First-principles data

With optB88-vdW//rev-vdW-DF2, we obtain for the reaction Ir(MeCp)(chd)* + O* → Ir(cyclo[CH2CHCHCHCHCH])(MeCp)* + OH* on Ir(111) precovered with 5.0 O per nm² (1.61 nm² cell, chd: 1,3-cyclohexadiene) (remark: the same calculation in rev-vdW-DF2 missed its lab check on clean surfaces' barriers; the clean surface's cell may differ in width) a ΔΔE_TS (covered − clean, each vs. gas phase) of -0.10 eV.
With DFT (PBEsol), we obtain for the band of the symmetric N-C stretch of CH3 bonded to N (mixed with the rock of CH3 bonded to N; one mode per cell) at the reacting site before the step NMe2* + H* → HNMe2 (earlier: HNMe2 dissociates at a bond to H) on clean (0001) surface of ruthenium (in-plane cell area of 1.0 nm²) a mean bond distance of the stretching bonds of 1.457 Å.